- Na2PdBr6 (space group R-3): r2SCAN+D3(BJ) single-crystal elastic constant C33 22.72 GPa, single-crystal elastic constant C44 9.61 GPa, polycrystalline Poisson's ratio ν (Hill average) 0.284
- monoclinic CsUO₃Br (space group P2₁/m), uniaxial [010] strain of +1%: r2SCAN (remark: without LO-TO splitting) maximum zone-center phonon frequency (no LO-TO splitting) 842 cm-1
- tetragonal Sr₂Ti₂P₂OF₂ (space group I4/mmm): r2SCAN formation energy from the elements -2.66 eV per atom
- tetragonal VCu (space group P4/mmm): HSE06 average DOS within approximately ±0.2 eV of the Fermi level 0.623 states/eV per atom, average vF 6.288 10⁵ m/s
- In4CaBi2 (space group C2/m): PBEsol D_calc 7.761 g/cm³, average distance from each atom to its closest neighbor 3.166 Å, unit-cell edge length a 8.828 Å, length of lattice vector b 5.882 Å, c-axis lattice parameter 8.616 Å, β (conventional cell) 118.7 °
- orthorhombic NdIr₂Cd (space group Pmma): HSE06 (remark: doubtful: it includes the strain energy of another functional's geometry) formation energy from the elements -0.41 eV per atom
- orthorhombic MoNiAg₂Al₆ (space group Amm2), uniaxial [100] strain of -3%: MS-PBEl average DOS within approximately ±0.2 eV of the Fermi level 0.338 states/eV per atom
- tetragonal LiAgGa₂Se₄ (space group I-4): r2SCAN compression modulus 47 GPa